Computed values

crystal  symmetry  functional  magnitude of the valence-band spin splitting [meV]  spin-splitting coefficient α$_{VB}$ [eV Å]  CB spin splitting [meV]  spin-splitting parameter α of the conduction band [eV Å]
K$_2$Ta$_3$Cl$_9$  C2/m, no. 12  r2SCAN + SOC  0.00  0.00  0.00  0.00